Simulation summary

Q: What does RPBE//rev-vdW-DF2 give for the reaction HCOOH* → COOH* + H* on Mo(321) precovered with 9.0 CO per nm² (1.11 nm² cell) (remark: the layer has a lower arrangement that the search missed; the layer rearranges into a higher form than its reference, and a lower one may exist; the search may have missed a lower arrangement of the layer; any barrier to entering the layer is left out)?
A: The transition-state energy relative to the gas-phase reactant is 0.34 eV.

Q: What does HSE06 give for Pd on Sn's site in rutile SnO2 (P42/mnm) (charge -1, spin 1/2, about C2h symmetry, nucleus: Sn with 6 O at 2.05 to 2.09 Å, 3.68 Å from the atom with the most spin, mean of 2 alike) (remark: rough, as it's sensitive to the k-mesh; the isotropic part lacks core polarization)?
A: The A(¹¹⁹Sn) principal value (smallest in magnitude) is -13.0 MHz, the ¹¹⁹Sn HFC tensor principal value (second largest in magnitude) is -13.8 MHz and the A(¹¹⁹Sn) principal value (largest in magnitude) is -16.6 MHz.

Task: estimate the HSE06-D3//r2SCAN+rVV10 result for RuCp2 adsorbed on AlN(10-10), with one OH on each top Al and one H on each top N (coverage 1.08 × 10¹⁴ cm⁻², molecular state) (remark: not checked against measurements; the surface is metastable, as it has a lower form).
Answer: adsorbate binding energy Eb (more negative = stronger binding) -0.62 eV

Q: What does r2SCAN give for an O atom (bonded to 2 In, 1 Ga and 1 Zn; to 1 In, 1 Ga and 1 Zn without the defect; 2.74 Å from the defect) at interstitial H (charge -1; as H on metal; nearest metals In at 1.8 Å, In at 2.2 Å, Zn at 2.8 Å, In at 3.2 Å and Ga at 3.4 Å) in amorphous phase of In-Ga-Zn-O with 3:2:1 cation stoichiometry (remark: not checked against measurements; a learned potential made the glass; usually not the lowest form at this charge; without the cell's charged background, about 0.2 eV higher per unit of positive charge; with the core hole its sign may differ)?
A: The ΔEB(O 1s, initial state) with respect to the pristine-film O average is -0.41 eV and the initial-state contribution to the O 1s binding energy shift, referenced to the same atom with no defect present is -0.27 eV.

Q: What does HSE06//r2SCAN+rVV10 give for a rearranged form of fluorinated hexagonal La2O3(0001), with F, after adsorbing 6.7 HF per nm² (1.20 nm² cell) (remark: a rebuilt layer, which a real surface needn't reach)?
A: The shift of the vacuum level from the unmodified surface, relative to the potential deep in the slab is -0.03 eV.

Task: estimate the rev-vdW-DF2 result for N₂* on p-cymene-precovered Ru(0001) (0.6 cymene/nm²) (1.59 nm² cell, cymene: p-cymene) (remark: this method missed its lab check on clean surfaces).
Answer: adsorption energy ΔE_ads (exothermic negative) -0.75 eV

Task: estimate the r2SCAN+rVV10 result for the band of the O-H stretch of OH bonded to Ga and Mo (one mode per cell) at the reacting site before the step O-MoO2Cl* + H2O → O-MoO2(OH)* + HCl (earlier: MoO2Cl2 binds at O-H and loses Cl as HCl) on amorphous InGaZnO4 with 6.9 OH per nm² (1.2 nm² cell) (remark: one small patch, and a learned potential made the glass).
Answer: average bond length for the stretching mode 0.962 angstrom and longitudinal Cartesian force constant between the bonded atoms 49.9 eV/Å²

Task: estimate the ωB97M-V/C-PCM//B3LYP-D4 result for the aqueous cleavage of the Si-Cl bond of Si(SiH3)3-Cl (a cluster model of silicon after a halogen's etch) by HF2⁻ (4 further explicit waters, etchant at 1 mol/L, associative path) (remark: this method missed its lab check; rough, as its top isn't a saddle).
Answer: Gibbs free energy barrier at 25 °C (largest rise from the reactants or any preceding minimum) 20.2 kJ/mol and log10 of the Eyring rate constant per bond (s⁻¹) at 25 °C and 1 M etchant 9.3

Task: estimate the r2SCAN on HSE06 geometries result for a defect pair of a N substitutional on O and a Cl substitutional on O in baddeleyite (zirconium oxide) (charge -1, spin 1/2, on the O site with 4 Zr at a mean 2.21 Å and the O site with 3 Zr at a mean 2.09 Å, about C1 symmetry, nucleus: Zr with 7 O at 2.06 to 2.30 Å, 5.56 Å from the atom with the most spin) (remark: hardly checked against measurements for such a metal; much of the isotropic part may be the PAW potential's error; the isotropic part is numerically unsure by about 3 MHz; the orbital term is left out, and may be large; the isotropic part lacks core polarization; in a test radical the isotropic part was over 25% off the all-electron value).
Answer: ⁹¹Zr Fermi contact term A_iso -4.73 MHz

Q: What does transition-state theory on RPBE//r2SCAN+rVV10 give for the etch step SF6(g) → F (on 1 Hf) + SF5 (on 1 Hf and 1 O) (SF6 breaking its S-F bond) on clean a-HfO₂ (A = 1.19 nm² per surface cell) (remark: not checked against measurements; a lower path may exist; one patch of a glass that a learned potential made)?
A: The log10 of the gas-surface reaction rate per open site in s⁻¹ at 1 Torr and 25 °C, gas phase as the initial state is -13.1, the log10 of the gas-surface reaction rate per open site in s⁻¹ at 1 Torr and 250 °C, gas phase as the initial state is -5.8 and the log10 of the gas-surface reaction rate per open site in s⁻¹ at 1 Torr and 600 °C, gas phase as the initial state is -1.7.

Task: estimate the HSE06 on r2SCAN+rVV10 geometries result for zinc blende GaN with Zn on 4.17% of the cation sites and Ge on 4.17% of the cation sites (stress-free, one quasi-random Ga44Zn2Ge2N48 cell) (remark: this method missed its lab check).
Answer: calculated bandgap energy (counting any defect levels) 2.48 eV

Task: estimate the PBEsol ΔSCF on r2SCAN+rVV10 geometries result for an N atom (in C8H21N3Ta; bonded to C and Ta) of the adsorbed product of the step N-Ta(NtBu)(NEt2)2* + NH3 → N-Ta(NtBu)(NH2)(NEt2)* + HNEt2 (earlier: Ta(NtBu)(NEt2)3 binds at N-H and loses NEt2 as HNEt2) on β-Si3N4(0001) with 6.0 NH2 and 6.0 NH per nm² (coverage 0.67 per nm²) (remark: its lab check passed, but had no case like this; the product may have lower forms).
Answer: binding energy Eb of the nitrogen 1s level with respect to the vacuum level of the surface without adsorbates (calibrated to one measured line) 401.08 eV and N 1s binding energy shift relative to the substrate peak 0.53 eV